Calculated properties

[hybrid DFT (HSE06)] In3GaO6 (R-3): lattice thermal conductivity along a at 300 K by the Boltzmann equation in HSE06 = 11.61 W/(m K), lattice thermal conductivity along b at 300 K by the Boltzmann equation in HSE06 = 11.61 W/(m K), lattice thermal conductivity along c at 300 K by the Boltzmann equation in HSE06 = 9.80 W/(m K), free path beyond which half of the heat is carried at 300 K by the Boltzmann equation in HSE06 = 103.3 nm, mean lattice thermal conductivity with one isotope of each element at 300 K by the Boltzmann equation in HSE06 = 11.02 W/(m K), share of the heat-carrying phonons' scattering that is by four-phonon collisions at 300 K by the Boltzmann equation in HSE06 = 3.0 %